{"formula": "BHOC(CH3)(CHC(CH3)(O))* on Co(0001)", "xc": "rev-vdW-DF2", "shortest bond from adsorbate B to surface Co [Å]": 1.98, "shortest bond from adsorbate H to surface Co [Å]": 1.69, "shortest bond from adsorbate C to surface Co [Å]": 2.02, "shortest bond from adsorbate O to surface Co [Å]": 1.99, "B-H bond length within the adsorbate [Å]": 1.32, "B-O bond length within the adsorbate [Å]": 1.37}